First-principles data

Task: estimate the ωB97M-V//ωB97X-D3(BJ) result for the gas-phase dissociative ionization e⁻ + Ta(NtBu)(NMe2) → Ta(NMe2)⁺ + NtBu + 2 e⁻ (remark: not checked against measurements; a ground state's spin is unsure).
Answer: 0 K thermochemical threshold energy 12.43 eV

Q: What does CCSD(T)//ωB97X-D3(BJ) give for ion-pair production in the gas phase (e + Si(NH2)3 → Si(NH2)2⁺ + NH2⁻ + e) (remark: not checked against measurements)?
A: The 0 K thermochemical threshold energy is 9.91 eV.

Q: What does CCSD(T)//ωB97X-D3(BJ) give for the PH3⁺ + Pt(CO)2 + 2e⁻ fragmentation channel of gas-phase Pt(CO)2(PH3) under electron impact (remark: not checked against measurements)?
A: The 0 K thermochemical threshold energy is 10.62 eV.

Q: What does r2SCAN-D4//ωB97X-D3(BJ) give for the gas-phase ion-pair dissociation e⁻ + CHCl2I → CHClI⁺ + Cl⁻ + e⁻ (remark: not checked against measurements)?
A: The 0 K thermochemical threshold energy is 7.43 eV.

Task: estimate the ωB97M-V//ωB97X-D3(BJ) result for the gas-phase DEA reaction FeOF2 + e⁻ → FeOF⁻ + F (remark: not checked against measurements; unsure, as CCSD(T) disagrees; the double hybrid and the other functionals disagree).
Answer: 0 K thermochemical threshold energy 0.89 eV

Q: What does CCSD(T)//ωB97X-D3(BJ) give for the gas-phase dissociative ionization e⁻ + AsH(iPr) → As(iPr)⁺ + H + 2 e⁻ (remark: not checked against measurements)?
A: The 0 K thermochemical threshold energy is 10.91 eV.

Q: What does ωB97M-V//ωB97X-D3(BJ) give for the gas-phase dissociative electron attachment e⁻ + NsBu2 → CH3CH2CHNCH(CH3)CH2CH3 + CH3⁻ (parent molecule: di-sec-butylaminyl radical) (remark: not checked against measurements)?
A: The 0 K thermochemical threshold energy is 0.77 eV.

Q: What does ωB97M-V//ωB97X-D3(BJ) give for the CO⁺ + TiCl4 + 2e⁻ fragmentation channel of gas-phase TiCl4(CO) under electron impact (remark: not checked against measurements)?
A: The 0 K thermochemical threshold energy is 14.20 eV.

Q: What does PBE0-D3(BJ)//ωB97X-D3(BJ) give for the gas-phase dissociative ionization e⁻ + Mo(EtCp)2 → Mo(EtCp) + EtCp⁺ + 2 e⁻ (remark: not checked against measurements; a ground state's spin is unsure)?
A: The 0 K thermochemical threshold energy is 13.21 eV.

Task: estimate the CCSD(T)//ωB97X-D3(BJ) result for the gas-phase dissociative electron attachment e⁻ + ZnH(OEt) → Zn(OEt)⁻ + H (remark: not checked against measurements).
Answer: 0 K thermochemical threshold energy 1.76 eV

Q: What does r2SCAN-D4//ωB97X-D3(BJ) give for the gas-phase dissociative electron attachment e⁻ + MoEtCl4 → MoCl4 + C2H5⁻ (remark: not checked against measurements)?
A: The 0 K thermochemical threshold energy is 1.31 eV.

Q: What does B2GP-PLYP-D3(BJ)//ωB97X-D3(BJ) give for the gas-phase DEA channel InH3(py) + e⁻ → InH3⁻ + py (py: pyridine) (remark: not checked against measurements)?
A: The 0 K thermochemical threshold energy is 0.40 eV.

Q: What does PBE0-D3(BJ)//ωB97X-D3(BJ) give for ion-pair production in the gas phase (e + BH2(NCO) → BH2⁺ + NCO⁻ + e) (remark: not checked against measurements)?
A: The 0 K thermochemical threshold energy is 10.89 eV.

Task: estimate the ωB97M-V//ωB97X-D3(BJ) result for the gas-phase dissociative electron attachment e⁻ + AlCl3(thf) → AlCl2(thf)⁻ (as loosely held pieces) + Cl (thf: tetrahydrofuran) (remark: not checked against measurements).
Answer: 0 K thermochemical threshold energy 3.86 eV

Q: What does ωB97M-V//ωB97X-D3(BJ) give for the polar dissociation of an isolated NbH3 molecule by electron impact to isomerized NbH2⁺ and H⁻ (remark: not checked against measurements; a structure keeps a stray imaginary mode)?
A: The 0 K thermochemical threshold energy is 9.04 eV.

Task: estimate the B2GP-PLYP-D3(BJ)//ωB97X-D3(BJ) result for the electron-induced loss of a singly charged fluorine cation from gas-phase CFBr3 leaving neutral CBr3 and 2 free electrons (remark: this method's mean absolute error is over its lab check's limit).
Answer: 0 K thermochemical threshold energy 21.69 eV

Q: What does PBE0-D3(BJ)//ωB97X-D3(BJ) give for the gas-phase dissociative ionization e⁻ + MoCl3(OEt) → MoCl2(OEt)⁺ + Cl + 2 e⁻ (remark: not checked against measurements)?
A: The 0 K thermochemical threshold energy is 11.26 eV.

Q: What does PBE0-D3(BJ)//ωB97X-D3(BJ) give for the gas-phase ion-pair formation e⁻ + InMe2I → InMe2⁺ + I⁻ + e⁻ (remark: not checked against measurements)?
A: The 0 K thermochemical threshold energy is 6.03 eV.

Task: estimate the ωB97M-V//ωB97X-D3(BJ) result for the electron-induced loss of a singly charged bromine cation from gas-phase RuBr(CO)2 leaving neutral Ru(CO)2 and 2 free electrons (remark: not checked against measurements).
Answer: 0 K thermochemical threshold energy 15.13 eV

Q: What does PBE0-D3(BJ)//ωB97X-D3(BJ) give for the gas-phase dissociative ionization e⁻ + Mo(NtBu)2(NMe2)2 → Mo(NtBu)2(NMe2)⁺ + NMe2 + 2 e⁻ (remark: not checked against measurements)?
A: The 0 K thermochemical threshold energy is 9.40 eV.

Q: What does ωB97M-V//ωB97X-D3(BJ) give for the gas-phase dissociative ionization e⁻ + Mg(vinyl)Cl → MgCl⁺ + C2H3 + 2 e⁻ (remark: not checked against measurements)?
A: The 0 K thermochemical threshold energy is 10.75 eV.

Task: estimate the CCSD(T)//ωB97X-D3(BJ) result for the gas-phase dissociative ionization e⁻ + GeMe3Br → GeMe2Br⁺ + CH3 + 2 e⁻ (remark: not checked against measurements).
Answer: 0 K thermochemical threshold energy 10.32 eV

Q: What does ωB97M-V//ωB97X-D3(BJ) give for the gas-phase dissociative electron attachment e⁻ + GeEt2Cl2 → GeEtCl2⁻ + C2H5 (remark: not checked against measurements)?
A: The 0 K thermochemical threshold energy is 0.33 eV.

Q: What does B2GP-PLYP-D3(BJ)//ωB97X-D3(BJ) give for the gas-phase dissociative electron attachment e⁻ + Mg(SMe)2 → Mg(SMe) + SMe⁻ (remark: not checked against measurements)?
A: The 0 K thermochemical threshold energy is 1.41 eV.

Q: What does B2GP-PLYP-D3(BJ)//ωB97X-D3(BJ) give for the gas-phase dissociative ionization e⁻ + MoCpCl(CO) → MoCl(CO)⁺ + Cp + 2 e⁻ (remark: not checked against measurements)?
A: The 0 K thermochemical threshold energy is 12.08 eV.

Q: What does B2GP-PLYP-D3(BJ)//ωB97X-D3(BJ) give for the gas-phase dissociative ionization e⁻ + TaO2H → TaO2 + H⁺ + 2 e⁻ (remark: not checked against measurements)?
A: The 0 K thermochemical threshold energy is 16.51 eV.

Task: estimate the CCSD(T)//ωB97X-D3(BJ) result for the gas-phase dissociative electron attachment e⁻ + TeCl(OMe) → TeCl⁻ + OCH3 (remark: not checked against measurements).
Answer: 0 K thermochemical threshold energy -0.02 eV

Task: estimate the B2GP-PLYP-D3(BJ)//ωB97X-D3(BJ) result for the gas-phase ion-pair formation e⁻ + LaF3 → LaF2⁺ + F⁻ + e⁻ (remark: not checked against measurements).
Answer: 0 K thermochemical threshold energy 8.96 eV

Task: estimate the B2GP-PLYP-D3(BJ)//ωB97X-D3(BJ) result for the gas-phase dissociative electron attachment e⁻ + Cu(hfac)(vtms) → Cu(vtms) + hfac⁻ (hfac: hexafluoroacetylacetonato, vtms: vinyltrimethylsilane) (remark: not checked against measurements).
Answer: 0 K thermochemical threshold energy 1.35 eV

Task: estimate the ωB97M-V//ωB97X-D3(BJ) result for the gas-phase ion-pair formation e⁻ + Ni(CO)2(OH2) → Ni(CO)(OH2)⁻ + CO⁺ + e⁻ (remark: not checked against measurements).
Answer: 0 K thermochemical threshold energy 15.17 eV

Task: estimate the PBE0-D3(BJ)//ωB97X-D3(BJ) result for the gas-phase dissociative ionization e⁻ + SH(OMe) → S(OMe)⁺ + H + 2 e⁻ (remark: not checked against measurements).
Answer: 0 K thermochemical threshold energy 11.99 eV

Task: estimate the B2GP-PLYP-D3(BJ)//ωB97X-D3(BJ) result for the gas-phase dissociative ionization e⁻ + Ni(C2H4)(CO) → Ni(CO) + C2H4⁺ + 2 e⁻ (remark: not checked against measurements).
Answer: 0 K thermochemical threshold energy 12.07 eV